[DFT-PBEsol] AgCuAl [P3m1]: bulk modulus = 120 GPa
[PET-OMAD-S+D3(BJ) (machine-learned potential)] orthorhombic Cd3ZnTe2Se2 [Amm2]: bulk modulus = 52 GPa
[PET-OMat-S (machine-learned potential)] monoclinic ordered TiSi0.75Ge0.25 [P2/m]: bulk modulus = 122 GPa
[SevenNet-0 (machine-learned potential)] orthorhombic Ta3VO8 [C222] (remark: doubtful: it relaxed to a cell whose proportions differ from the given one's by over 8%): bulk modulus = 133 GPa